Formula & Case & Functional & Remark & Result \\
\hline
amorphous In-Ga oxide (In:Ga = 1:1) & Ga atom (bonded to 4 O at 1.78 to 1.92 Å), defect-free, quenched sample 1 & LAK on r2SCAN geometries & such values missed their lab check; a learned potential made the glass & C_Q(⁷¹Ga) -24.3 MHz \\
bare tungsten(110) & reaction Ru(EtCp)(dmpd) → Ru(dmpd)* + EtCp* (Ru(EtCp)(dmpd) = (2,4-dimethylpentadienyl)(ethylcyclopentadienyl)ruthenium), 1.13 nm² cell, gas at 10 Pa & transition-state theory on rev-vdW-DF2//r2SCAN+rVV10 & this method missed its lab check on sticking probabilities; a higher saddle may lie on the way; crowded by its periodic images; the adsorbed molecule has a nearly broken bond; the saddle may be that of another motion & Arrhenius activation energy referenced to the adsorbed state at 250 °C 1.07 eV; log10[k(250 °C)/s⁻¹] for the adsorbed precursor state reacting 4.2 \\